tetragonal CuZn<sub>2</sub>AlTe<sub>4</sub> in No. 121 by EV93 => hole mass (harmonic mean over directions) 0.334 m_e
triclinic Mg<sub>2</sub>Au<sub>4</sub>SeS<sub>7</sub> in No. 1 by optPBE-vdW (remark: doubtful) => hole mass (harmonic mean over directions) 1.054 m_e
monoclinic KMgCuS<sub>2</sub> in No. 13 by MS-B86bl (remark: doubtful) => hole mass (harmonic mean over directions) 1.078 m_e
tetragonal Li<sub>2</sub>BaSiS<sub>4</sub> in No. 121 by TASK => hole mass (harmonic mean over directions) 0.991 m_e